Computed values

When the (130) face of orthorhombic silver cadmium aluminum telluride (AgCdAlTe₃) (space group C222₁) is calculated with r2SCAN+rVV10, the surface energy is 0.42 J/m².
When V5GaC2 (space group Immm) is calculated with r²SCAN, the formation energy is -0.48 eV per atom.
We ran r²SCAN on rhombohedral intermetallic Ba₂Au₁₇ (space group R-3m) (ISPIN = 1) and found that its formation energy is -0.31 eV per atom.
We ran AFQMC on cohesion (against r2SCAN+rVV10) on monoclinic cesium magnesium telluride (Cs₂Mg₂Te₃) (space group C2/m) and found that its correction by AFQMC to the cohesive energy is -0.13 eV per atom.